{"formula": "AgZnGaTe3", "sg": "Cm", "xc": "r²SCAN", "formation energy from the elements [eV atom⁻¹]": -0.40}